Simulation summary

compound & space group & case & theory & result \\
\hline
Mg2InSbN4 & Pmn21, #31 & - & HSE06 & calculated VBM–CBM gap 2.29 eV \\
HfRuGe & Pnma, #62 & biaxially strained by -0.5% in the (100) plane & r2SCAN & volume per atom 16.3 Å3/atom \\